α-cristobalite SiO2(101) surface with 4.9 single silanol groups/nm², reaction O-SiH2I* + H → O-SiH2* + HI (ligand's removal by a hydrogen atom; following O-H* + SiH2I2 → O-SiH2I* + HI; the grafted Si is bonded to one O of the surface), A_cell = 1.63 nm² / RPBE//r²SCAN+rVV10 (remark: not checked against measurements; no saddle was found) / activation barrier (from the adsorbed state): -0.05 eV / overall barrier (largest rise from any state to a later one, desorption included): 0.08 eV
Si(111) with a full layer of H, one on each top Si atom, etch step (*Si)SiCl3 + HCl(g) → *SiH + SiCl4(g) (HCl breaking the last Si-Si back bond; once the site has reacted with 2 HCl), 1.15 nm² slab cell / ωB97M-V//r²SCAN+rVV10 with a CCSD(T) cluster correction (remark: r2SCAN+rVV10 missed its lab check on barriers; a higher saddle may lie on the way; other bonds change too) / activation barrier (from the adsorbed state): 1.99 eV / transition-state energy (relative to the separated reactants): 1.81 eV / reverse barrier (from the adsorbed products): 2.59 eV / overall barrier (largest rise from any state to a later one, desorption included): 1.99 eV